Computed values

DFT (LDA) gives CaNi3Si2 (P6/mmm) (remark: doubtful: it includes the strain energy of another functional's geometry) an energy of formation of -0.67 eV/atom.
hybrid DFT (HSE06) gives MoIrRu3Ni3 (P-4m2) a density of states within about 0.2 eV of the Fermi level of 0.689 states/eV per atom.
DFT (r2SCAN) gives FePt6Ag (I4/mmm) a density of states within about 0.4 eV of the Fermi level of 0.885 states/eV per atom and a largest spin moment on one atom of 3.516 μB.
PBEsol+DMFT predicts that NiCoFe<sub>2</sub>Ge<sub>8</sub> (#71) (ε<sub>biax</sub> = +0.8% in the (010) plane) has a largest lasting moment of a d shell in the paramagnet of 0.499 μB, a largest instantaneous moment of a d shell of 1.699 μB and a mass enhancement of the quasiparticles of 1.632.